Calculations on CdGa$_2$SnO$_6$ (space group R3, no. 146) with DFT (r2SCAN) yield a net magnetic moment of 0.00 μB per atom.

With DFT (r2SCAN), we obtain for Hf$_{15}$VO$_{32}$ (space group P1, no. 1) a density of 10.11 g/cm³, an energy above competing phases of 37 meV/atom and a cohesive energy of 7.67 eV/atom.

Calculations on BiVSb$_{14}$Te$_{24}$ (space group Cm, no. 8) with r2SCAN+rVV10 yield a shear modulus of 19 GPa and a Young's modulus of 46 GPa.

Experiment gives AlSb (F-43m) a formation enthalpy of -50.2 kJ/mol. Calculations on B3 AlSb with r2SCAN+rVV10 yield a formation energy of -0.24 eV per atom.

Calculations on TiTaOs$_2$ (space group Fm-3m, no. 225) with r2SCAN+rVV10 yield a net magnetic moment of 0.00 μB per atom.

With band alignment in G0W0 (on r2SCAN's bands), we obtain for a (110)-oriented surface of BeAl$_2$SiN$_4$ (space group I-42m, no. 121) (remark: from the mean of two faces 1.2 eV apart) an ionisation energy by G0W0 of 7.99 eV and an electron affinity by G0W0 at the most stable face of 2.48 eV.

With DFT (r2SCAN), we obtain for Pt$_{31}$WS$_{32}$ (space group Imm2, no. 44) a net magnetic moment of 0.00 μB per atom.

Calculations on In$_2$S$_3$ (space group I4$_1$/amd, no. 141) with derived from HSE06, and from the study of doping limits (r2SCAN, against HSE06's band edges) yield a span between the two doping limits of 1.36 eV.